We ran B1WC on Zn5BeSSe5 (#6) and found that its calculated bandgap is 2.60 eV.

We ran HSE06 on TaWSi2 (Amm2) and found that its polycrystalline transverse sound velocity is 2.868 km s⁻¹ and its Debye temperature Θ_D from the average sound velocity is 390.4 K.

We ran MACE-MPA-0 (machine-learned potential) on Zn3Ba2 (#166) and found that its lowest zone-centre optic mode frequency (negative when imaginary) is 54.11 cm^-1.

We ran rVV10 on AsCl2Br (P1) (remark: doubtful: it relaxed to a cell whose proportions differ from the given one's by over 8%) and found that its calculated bandgap is 2.37 eV.

We ran optB86b-vdW on NbPSe (#71) and found that its formation enthalpy is -0.76 eV per atom.

We ran WC on Ti2ZnGa3 (R-3m) (on the lattice of Zr2ZnGa3) and found that its density of electronic states g(E) within roughly 0.2 eV on either side of the Fermi level is 0.679 states/eV per atom.

When Zn2AgCuRb2Se4 (#12) (-1.6% strain applied along the [100] axis) is calculated with SCAN+rVV10, the calculated bandgap is 2.00 eV.

When chalcopyrite GaAgS2 is calculated with MACE-MPA-0 (machine-learned potential), the lowest zone-centre optic mode frequency (negative when imaginary) is 42.01 cm^-1.

When GaLuCaSi (#38) is calculated with vdW-DF, the density of electronic states g(E) within roughly 0.2 eV on either side of the Fermi level is 0.701 states/eV per atom.

When B2 AlRu (#221) is calculated with LDA, the density of electronic states g(E) within roughly 0.4 eV on either side of the Fermi level is 0.738 states/eV per atom.

We ran LDA on rock-salt MgSe (Fm-3m) (-1.5% uniaxial strain along [111]) and found that its calculated bandgap is 1.53 eV. Experiment gives unstrained MgSe (zinc blende, F-43m) a band gap of 4.05 eV (300 K).

We ran revTPSS on CsKPt3Se4 (Fmm2) and found that its formation enthalpy is -0.64 eV per atom.

When CuRu3V2 (#123) is calculated with AM05, the calculated bandgap is 0.00 eV.

We ran HSE06 on Mo5W3 (#123) (in the unit cell of W3Cr5) and found that its calculated bandgap is 0.00 eV.

When CdK2Te2 (#72) is calculated with HSE06, the calculated minimum direct band gap is 2.667 eV.

We ran r2SCAN on Zn2Cd2S3Te (#160) (biaxial ε_∥ = -2%, (0001) plane) and found that its lattice strain perpendicular to the (0001) planes is 1.374 %.

When Ag2Sr2PAs (#187) (at 2 GPa) is calculated with PBEsol (remark: without LO-TO splitting), the ω_max(Γ) is 241 cm^-1.

When Ni2Rh3 (#12) is calculated with HISS, the volume per atom is 12.3 Å3/atom.

We ran B3PW91 on AlAgSe2 (#156) (biaxial ε_∥ = -0.5%, (0001) plane) and found that its calculated bandgap is 2.07 eV. In experiments on unstrained AlAgSe2 (chalcopyrite, I-42d), the band gap is 2.55 eV.

When Al2Ga5P3Sb4 (#160) (+3% (0001) biaxial strain, out-of-plane dimension fixed) is calculated with PET-OMAD-S (machine-learned potential), the lowest zone-centre optic mode frequency (negative when imaginary) is 28.73 cm^-1.

When Si5C2Ge3 (#160) (at 2 GPa) is calculated with GFN1-xTB (tight binding), the density of electronic states g(E) within roughly 0.2 eV on either side of the Fermi level is 0.112 states/eV per atom.

When PdTa3 (#223) is calculated with r2SCAN, the density of electronic states g(E) within roughly 0.2 eV on either side of the Fermi level is 1.004 states/eV per atom, the arithmetic mean of the Voigt and Reuss shear moduli is 94.67 GPa, the E_VRH is 248.4 GPa, the elastic stiffness coefficient c11 is 425.1 GPa, the elastic stiffness coefficient c12 is 118.1 GPa and the elastic stiffness coefficient c44 is 67.77 GPa.

When CuBa2LiAs2 (#187) is calculated with HSE12s, the calculated minimum direct band gap is 1.072 eV.

We ran HSE06 on Ag6P2O6SeS (R3) and found that its calculated bandgap is 1.92 eV.